Computed values

## Y3CuNi2 [P4/mmm]
r²SCAN results
mean density of states in a window of roughly ±0.2 eV centred on E_F: 0.664 states/eV per atom

## monoclinic BeSSe5Zn5 [Pm], at 0.5 gigapascals
r²SCAN results
static dielectric constant ε_0: 9.1